crystal; space group; theory; result
Zn₂MgO₃; Immm; HSE06; "calculated density 5.272 g/cm³; average nearest-neighbor distance 1.957 Å; cell parameter a 2.933 Å; b 4.504 Å; length of lattice vector c 9.684 Å; Mg-site bond length averaged over the 8 nearest neighbours 2.432 Å"
LuLiS₂; I4₁/amd; HSE06; "calculated density 5.196 g/cm³; average nearest-neighbor distance 2.669 Å; cell parameter a 5.336 Å; length of lattice vector c 11.05 Å; Lu-site bond length averaged over the 6 nearest neighbours 2.672 Å"
Zn₃Hg₃Cd₂Te₈; P3m1; r2SCAN; "calculated density 6.468 g/cm³; average nearest-neighbor distance 2.737 Å; cell parameter a 4.507 Å; length of lattice vector c 29.82 Å; Te-site bond length averaged over the 4 nearest neighbours 2.774 Å"
TiAg₂Fr₂Te₄; C222; r2SCAN; "calculated density 6.005 g/cm³; average nearest-neighbor distance 2.969 Å; cell parameter a 6.608 Å; b 15.50 Å; length of lattice vector c 6.588 Å; average nearest-neighbor distance around Ag (CN = 4) 2.811 Å"